* amorphous HfO2 with 6.7 OH per nm², then modified (OH replaced by Cl: 3.3 per nm²), recoil ejection of HfCl2 from the surface, kick along the outward normal to the group HfCl2 as a whole with ligands that it shared with its neighbours, which has 5 Hf-O and 2 Cl-Hf bonds to the surface and whose Hf lies 3.39 Å below the highest atom, 1.19 nm² cell at 0 K: r²SCAN molecular dynamics (remark: not checked against measurements; may be off, as the trajectory didn't conserve energy well; a learned potential made the glass) outward kinetic energy left to the HfCl2(OH)2 once it has escaped (estimated after a recoil of 19.18 eV) 0.25 eV